Q: What does r2SCAN molecular dynamics give for one impact of a neutral 8 eV He atom on clean W(100) (normally incident, aimed 1.18 Å from one top-layer W atom and 1.79 Å from another, substrate temperature 0 K, depths relative to the highest substrate atom, negative above it) (remark: one trajectory, not a mean)?
A: The kinetic energy of the projectile (at 0.7 fs) is 7.95 eV, the kinetic energy of the projectile (at 4 fs) is 7.83 eV, the kinetic energy of the projectile (at 7.4 fs) is 7.50 eV, the kinetic energy of the projectile (at 10.8 fs) is 6.56 eV, the kinetic energy of the projectile (at 14.9 fs) is 3.13 eV and the kinetic energy of the projectile (at 20.1 fs) is 3.08 eV.